Computed values

formula; system; method; remark; result
CH2CO/RuAl(110) with mixed Al/Ru termination; -; rev-vdW-DF2; some starts fell apart, so it may be short-lived; "ΔZPE_ads 0.07 eV; net charge of the adsorbed species by Bader analysis -1.01 e; adsorbate-induced work function change, one adsorbate per 1.01 nm² -0.04 eV; maximum harmonic vibrational wavenumber of the adsorbate 3117 cm^-1"
Al(acac)I2 adsorbed on Al/Cu-terminated η2-CuAl(001) (axes b < c < a); acac: acetylacetonate; rev-vdW-DF2; some starts fell apart, so it may be short-lived; "ΔZPE_ads -0.03 eV; net charge of the adsorbed species by Bader analysis -1.69 e; adsorbate-induced work function change, one adsorbate per 1.48 nm² 0.02 eV; maximum harmonic vibrational wavenumber of the adsorbate 3057 cm^-1"
Al(CH3CH(CH2)CH3)2(acac) adsorbed on Al/Cu-terminated θ-CuAl2(101); acac: acetylacetonate; rev-vdW-DF2; -; "ΔZPE_ads -0.02 eV; net charge of the adsorbed species by Bader analysis -1.41 e; adsorbate-induced work function change, one adsorbate per 1.88 nm² -0.23 eV; maximum harmonic vibrational wavenumber of the adsorbate 3053 cm^-1"
Al(CH3)2Cp adsorbed on Al-terminated Ni2Al3(10-11); -; rev-vdW-DF2; an adsorbate's ring lies on the surface, and has nearly left its metal; "ΔZPE_ads -0.08 eV; net charge of the adsorbed species by Bader analysis -2.73 e; adsorbate-induced work function change, one adsorbate per 1.21 nm² 0.15 eV; maximum harmonic vibrational wavenumber of the adsorbate 3006 cm^-1"